Simulation summary

When MoPd2Au (space group P4/mmm) is calculated with PBEsol+SOC, the ħω_p is 6.2 eV, the ⟨v_F²⟩^(1/2) is 0.63 ×10⁶ m/s, the Fermi-level density of states g(EF) summed over spin is 0.57 per eV per atom, the electron–phonon coupling constant λ is 0.37, the electron–phonon transport coupling constant λtr is 0.49 and the phonon energy at 50% of the integrated transport EPC strength λtr is 14 meV.
When Heusler Rh2CuSn is calculated with r2SCAN meta-GGA, the ħω_p is 5.1 eV, the ⟨v_F²⟩^(1/2) is 0.60 ×10⁶ m/s, the logarithmic average phonon frequency ω_log is 13 meV, the α²F(ω)/ω-weighted RMS phonon energy is 17 meV, the λ⟨(ħω)²⟩ is 29 meV² and the energy below which phonons contribute 50% of the EPC constant λ is 15 meV.
We ran r2SCAN meta-GGA on ErNi4B (space group P6/mmm) and found that its ħω_p is 3.7 eV, its ⟨v_F²⟩^(1/2) is 0.42 ×10⁶ m/s, its logarithmic average phonon frequency ω_log is 18 meV, its α²F(ω)/ω-weighted RMS phonon energy is 26 meV, its λ⟨(ħω)²⟩ is 160 meV² and its energy below which phonons contribute 50% of the EPC constant λ is 17 meV.
We ran PBEsol+SOC on Sr7Bi3O2 (space group I4/mmm) and found that its ħω_p is 1.9 eV, its ⟨v_F²⟩^(1/2) is 0.34 ×10⁶ m/s, its logarithmic average phonon frequency ω_log is 9.5 meV, its α²F(ω)/ω-weighted RMS phonon energy is 15 meV, its λ⟨(ħω)²⟩ is 63 meV² and its energy below which phonons contribute 50% of the EPC constant λ is 9.0 meV.
When LaAl (space group Cmcm) is calculated with r2SCAN meta-GGA, the plasma energy ħω_p along a is 1.9 eV, the ħω_p,b is 2.5 eV and the Drude plasma energy ħω_p in the c direction is 3.0 eV.
When Ti3Al2O (space group P4132) is calculated with r2SCAN meta-GGA, the ħω_p is 1.6 eV, the ⟨v_F²⟩^(1/2) is 0.17 ×10⁶ m/s, the logarithmic average phonon frequency ω_log is 31 meV, the α²F(ω)/ω-weighted RMS phonon energy is 34 meV, the λ⟨(ħω)²⟩ is 380 meV² and the energy below which phonons contribute 50% of the EPC constant λ is 30 meV.
When Nb5S4 (space group I4/m) is calculated with r2SCAN meta-GGA, the ħω_p is 3.1 eV, the ⟨v_F²⟩^(1/2) is 0.36 ×10⁶ m/s, the logarithmic average phonon frequency ω_log is 18 meV, the α²F(ω)/ω-weighted RMS phonon energy is 23 meV, the λ⟨(ħω)²⟩ is 400 meV² and the energy below which phonons contribute 50% of the EPC constant λ is 19 meV.
When anti-CdI2-type Ti2O (space group P-3m1) is calculated with r2SCAN meta-GGA, the ħω_p is 3.8 eV, the ⟨v_F²⟩^(1/2) is 0.47 ×10⁶ m/s, the Fermi-level density of states g(EF) summed over spin is 0.31 per eV per atom, the electron–phonon coupling constant λ is 0.24, the electron–phonon transport coupling constant λtr is 0.28 and the phonon energy at 50% of the integrated transport EPC strength λtr is 34 meV.